Q: What does PBE+D3(BJ) give for ZnIn2Se4 (Ama2)?
A: The mean electron mass is 0.10 m_e.